Simulation summary

We ran DFT (r2SCAN) on CdSSe$_2$Zn$_2$ [Cm, #8] and found that its energy of formation is -0.8 eV per atom.

We ran DFT (PBEsol) on La4Pd2Zn2BC [I4/mmm] and found that its energy of formation is -0.2 eV per atom.